Simulation summary

Bi₃SbS₃ (P2₁/m), biaxial ε∥ = +1%, (100) plane | r2SCAN meta-GGA | maximum distance from Sb to its first-shell neighbors 3.453 Å | ε⊥ (normal to the (100) plane) -0.867 %
GaB4As3PSb (P1), +2% biaxial strain in the (100) plane | r2SCAN meta-GGA | maximum distance from Sb to its first-shell neighbors 2.326 Å | ε⊥ (normal to the (100) plane) -0.736 %
In₃Ga₃PSb₅ (Pmm2) | r2SCAN meta-GGA | maximum distance from Sb to its first-shell neighbors 3.624 Å
C₈H₇SbTe₂ (P2₁), biaxial ε∥ = -0.5%, (001) plane | r²SCAN+D3(BJ) | maximum distance from Sb to its first-shell neighbors 1.777 Å | ε⊥ (normal to the (001) plane) 0.423 %